DFT results

formula	symmetry	case	functional	result	lab value
Mn7SrO12	#204	-2% (001) biaxial strain	SevenNet-0 (machine-learned potential)	energy relative to the unstrained cell 3.500 meV/atom; mean in-plane stress, positive in tension -2.799 GPa	-
Al2Se3S2	#8	-	optB88-vdW	hole mass (harmonic mean over directions) 2.247 m_e	-
BiScS3	#161	-2% (0001) biaxial strain	HSE06 hybrid DFT	calculated smallest direct gap 2.365 eV; energy relative to the unstrained cell 6.929 meV/atom; mean in-plane stress, positive in tension -2.252 GPa	-
Pd2Cr	#11	(001) biaxial strain, ε∥ = +2.4%, ε⊥ = 0	DFT (PBEsol)	net magnetic moment 0.00 μB per atom	-
TiBaH4	#166	-	HSE06 hybrid DFT	lowest optical phonon at the zone centre (negative if imaginary) 92.73 cm⁻¹	-
AgTi2	#139	-	r2SCAN+rVV10	density of states within about 0.2 eV of the Fermi level 0.606 states/eV per atom; mean Fermi velocity 3.664 10⁵ m/s	-
Hg2Cd2S2TeSe	P4/mmm	-	MS-B86bl	density of states within about 0.2 eV of the Fermi level 0.309 states/eV per atom	-
Sn2PdAu4Ag	#6	-	SevenNet-l3i5 (machine-learned potential)	volume 19.6 Å³ per atom	-
InPtU	#189	+4.5% (10-10) biaxial strain	HSE06 hybrid DFT	net magnetic moment 0.85 μB per atom	unstrained InPtU (Fe2P type, P-62m): saturation moment per atom 0.0833 μB (polycrystal, 4.2 K, spontaneous moment)
CoFe8	#139	-	PET-OMat-S (machine-learned potential)	volume 11.5 Å³ per atom	-
Al2Mg3P4	#15	under an applied pressure of 6 GPa	HSE06 hybrid DFT	longest distance from Al to its first shell of neighbours 2.352 Å; change in volume -8.844 %	-
Cu3Co4Ni5	Pmm2	at 5 GPa	SevenNet-0 (machine-learned potential)	volume 10.9 Å³ per atom	-